Calculated properties

DFT-r2SCAN predicts that an In atom (neighbours O at 2.04, 2.12, 2.12, 2.14 and 2.29 Å; nearest metal Zn at 2.97 Å; 4.86 Å from the defect) at an O vacancy (charge +1; the missing O was bonded to 3 In and 1 Ga; nearest metals In at 2.1 Å, In at 2.3 Å, Ga at 2.3 Å, In at 2.5 Å and Ga at 3.4 Å) in non-crystalline InGaZnO4 (remark: not checked against measurements; a learned potential made the glass; it may ionize in a larger cell; this method's Ga and In couplings were 30 to 70% too small in two measured radicals; the isotropic part lacks core polarization; this form is never the stable one in HSE06) has an isotropic ¹¹⁵In hyperfine coupling of 225 MHz, a principal ¹¹⁵In hyperfine value (smallest in size) of 224 MHz, a principal ¹¹⁵In hyperfine value (middle in size) of 224 MHz and a principal ¹¹⁵In hyperfine value (largest in size) of 228 MHz.

rev-vdW-DF2//r2SCAN+rVV10 predicts that the reaction Mo(CO)6 → Mo(CO)5* + CO on amorphous TiO2 surface with an OH density of 4.1 nm⁻² (1.46 nm² surface unit cell) (remark: r2SCAN+rVV10 missed its lab check on barriers; one patch of a glass that a learned potential made) has an activation barrier (from the adsorbed state) of 1.29 eV and a transition-state energy (relative to the separated reactants) of 0.76 eV.

DFT (LDA) predicts that CaZrO3 perovskite ((111)-oriented film under +2% biaxial strain, space group P21/c, pseudocubic setting with a ≤ b ≤ c) (remark: not checked against measurements) has a lattice constant a of 3.967 Å, a lattice constant b of 3.967 Å, a lattice constant c of 4.001 Å, a volume per formula unit of 62.88 Å³, a mean bond angle at the anions that join octahedra of 144.5 degrees and a largest deviation of a cell angle from 90° of 2.0 degrees.

ωB97M-V//ωB97X-D3(BJ) predicts that the metathesis reaction TiI4 + SiH2Cl2 → TiHI3 + SiHCl2I in the gas phase (remark: not checked against measurements) has an activation enthalpy at 298 K (from separated reactants, singlet path) of 111.9 kJ/mol.

rev-vdW-DF2 predicts that a bilayer of WSSe (Se-W-S from the bottom) on MoSe2 sliding from AbA BcB to AbA CaC stacking (bottom-up stacking notation, uppercase anions, strained into a commensurate 1×1 cell) (remark: not checked against measurements; sensitive to the choice of valence shells) has an interlayer binding energy (in AbA CaC stacking) of 22.35 meV/Å², a sliding barrier (out of AbA CaC stacking) of 16.53 meV per unit cell, a sliding barrier per area (out of AbA CaC stacking) of 1.794 meV/Å², a sliding barrier (out of AbA BcB stacking) of 14.92 meV per unit cell and a peak interlayer shear stress (out of AbA CaC stacking) of 476 MPa.

RPBE//r2SCAN+rVV10 predicts that the reaction BuPO3H2 → C4H10O3P* + H* (by C-H scission; BuPO3H2 = butylphosphonic acid) on clean Mo(110) (1.12 nm² surface unit cell) (remark: not checked against measurements) has a reaction energy (from the separated reactants to the adsorbed products, with the surface annealed) of -0.32 eV.

transition-state theory on rev-vdW-DF2//r2SCAN+rVV10 gives the reaction SiH2Cl2(g) → SiHCl2* + H* (dissociative adsorption) at the two atoms of one dimer (bare Si and bare Si) on clean Si(001)-2×1, with one Sn atom just under the site (2.36 nm² cell) (remark: r2SCAN+rVV10 missed its lab check on barriers) a log10 of the rate constant of crossing the barrier in s⁻¹ (from the adsorbed state, 800 °C) of 11.3 and a log10 of the rate constant of crossing the barrier in s⁻¹ (from the adsorbed state, 1000 °C) of 11.4.

r2SCAN+rVV10 gives monoclinic ZrO2 (space group P21/c) with germanium at a cation fraction of 12.5% filling one adjacent cation plane after another, the planes being normal to the polar phase's a axis (relaxed lattice, Zr28Ge4O64 simulation cell) a mean Born effective charge of Ge of 4.42 e, a mean Born effective charge of Zr of 5.29 e and a mean Born effective charge of O of -2.59 e.